Simulation summary

ZnHgSeTe (space group R3m)
functional: Stillinger-Weber (force field)
elastic constant C44: 20.04 GPa

NiW2 (space group Fm-3m)
functional: GGA-PBEsol
remark: doubtful
mean Fermi velocity: 3.636 10⁵ m/s

cobaltous bromide, two-dimensional crystal
functional: optB88-vdW
density of states within about 0.2 eV of the Fermi level: 0.841 states/eV per atom
spin polarisation near the Fermi level: -54.43 %
largest spin moment on one atom: 2.377 μB

MgZn2S3 (space group Pmm2)
functional: GGA-PBE
energy of formation: -1.0 eV/atom